Calculated properties

formula  space group  case  functional  remark  highest zone-center phonon [cm-1]
In5NP2As2  No. 160  under 2 GPa  PET-MAD-S 1.6+D3(BJ) (machine-learned potential)  without LO-TO splitting  538